First-principles data

The (001) facet of AlF₆LiNa₂ (No. 14) (outermost layer a half layer of Na, subsurface F, from the bulk band edges) was studied in DFT (r2SCAN), where its conduction band minimum below the vacuum level equals -0.6 eV.